Calculations on Lu3ZrRu4 (C2/m) with DFT-PBEsol yield a formation energy from the elements of -0.45 eV atom⁻¹. Calculations on Ga6NP3As2 (Pm, #6) with MACE-MPA-0+D3(BJ) (machine-learned potential) yield a formation energy from the elements of -0.32 eV atom⁻¹.